Computed values

We ran hybrid DFT (HSE06) on a missing Si atom in α-quartz silica (charge -1, spin 1/2, about C1 symmetry, nucleus: O with 1 O at 1.44 Å and 1 Si at 1.64 Å, 2.62 Å from the atom with the most spin) (remark: this charge is never the stable one) and found that its p-projected spin magnetization within the atom's PAW sphere is 0.039 electrons.